We ran GFN1-xTB (tight binding) on Ga2Al2P3As (Pm) (+2.4% biaxial strain in the (100) plane) and found that its volume per atom is 22.8 Å3/atom. When Y3Sc4InN8 (Pm, No. 6) (P = 6 GPa) is calculated with PBE, the calculated E_gap is 0.46 eV.